DFT results

| Crystal | Space group | Method | Formation energy [eV/atom] |
|---|---|---|---|
| trigonal Hf4Pb4C5Ge3 | #156 | rev-vdW-DF2 | 0.6 |